Calculated properties

We ran r2SCAN+U on monoclinic Lu₇Cr₅O₁₈ (P2₁/c) (remark: the magnetic order is undecided) and found that its magnetic moment per atom is 0.10 μB/atom.
We ran r2SCAN on cubic PbMn₇O₁₂ and found that its D_calc is 6.38 g/cm^3, its energy relative to competing phases is 12 meV atom⁻¹, its atomisation energy per atom is 4.96 eV/atom and its DOS at EF is 0.13 per eV per atom.